DFT results

r2SCAN run on Al substituting for Ni at the coincidence interface of NiAl(110) with bcc Ta(110), substituting on the most compressed Ni site, one antisite atom per 0.70 nm², matched at 2:3 surface cells, rotated by 0°, Ta strained by 0.1% and 0.1% (remark: not checked against measurements; an idealized interface, with no sites tried inside the Ta) finished: segregation energy relative to a substitutional site in bulk NiAl (negative = favorable segregation) = 0.03 eV
r2SCAN run on P-for-Ni substitution at the coincidence-site-lattice interface of NiAl(110) with O-terminated α-quartz SiO₂(0001), Ni-site substitutional solute 2.2 Å off the interface plane, 1 solute per 1.74 nm², 15:8 surface-cell ratio, 30° in-plane rotation, SiO₂ under 2.9% and 0.8% strain (remark: not checked against measurements; an idealized interface, with no sites tried inside the SiO2; the partner has distorted; the solute relaxes over 1 Å off that site) finished: segregation energy relative to a substitutional site in bulk NiAl (negative = favorable segregation) = -2.60 eV
RPBE run on substitutional Ti at the Al site of the Σ5 (210)[001] symmetric tilt grain boundary in CsCl-type NiAl, A = 0.73 nm² per solute (remark: not checked against measurements) finished: lowest segregation energy, referenced to a substitutional site in bulk NiAl (negative values favour segregation) = -0.56 eV
r²SCAN+rVV10 run on interfacial Cu replacing Al in the CSL-matched interface of NiAl(110) with a two-layer graphene stack, one solute per 1.04 nm² of interface, 9:20 surface-cell match, rotation angle 30°, graphene under 0.8% and -1.2% in-plane strain (remark: not checked against measurements; an idealized interface, with no sites tried inside the graphene) finished: lowest segregation energy, referenced to a substitutional site in bulk NiAl (negative values favour segregation) = 0.15 eV